monoclinic Zn8AuAg2 in C2/m; r2SCAN; heat of formation: 0.01 eV atom⁻¹
triclinic WSr2K3O6 in P-1; r2SCAN+U; heat of formation: -2.35 eV atom⁻¹
tetragonal Al2LaGe2 in I4/mmm; r2SCAN; heat of formation: -0.45 eV atom⁻¹
monoclinic Yb4O4Se3 in C2/m; r2SCAN; heat of formation: -2.73 eV atom⁻¹
Ca3GeO4Cl2 in Pnma; r2SCAN; heat of formation: -2.78 eV atom⁻¹
La2In3Ge2 in C2/m; r2SCAN; heat of formation: -0.65 eV atom⁻¹
cubic AuNi4Pu in F-43m; r2SCAN; heat of formation: -0.27 eV atom⁻¹
trigonal SnCeLiBr6 in P-31c; r2SCAN+U; heat of formation: -1.62 eV atom⁻¹
rhombohedral PmNaTe2 in R-3m; r2SCAN+rVV10; heat of formation: -1.58 eV atom⁻¹
tetragonal Sn2Pd9Mn in P4/mmm; r2SCAN; heat of formation: -0.44 eV atom⁻¹
trigonal Ni3SrBa in P3m1; r2SCAN+rVV10; heat of formation: -0.01 eV atom⁻¹
orthorhombic Au2FeLa5 in Pbam; r2SCAN; heat of formation: -0.39 eV atom⁻¹
C5H8Cl3GaN2 in C2/c; r2SCAN+rVV10; heat of formation: -0.39 eV atom⁻¹
La2Ni9Al16 in Immm; r2SCAN; heat of formation: -0.61 eV atom⁻¹
NbCr4Al in F-43m; r2SCAN; heat of formation: 0.09 eV atom⁻¹
orthorhombic NiCoLa2Ge4 in Amm2; r2SCAN; heat of formation: -0.74 eV atom⁻¹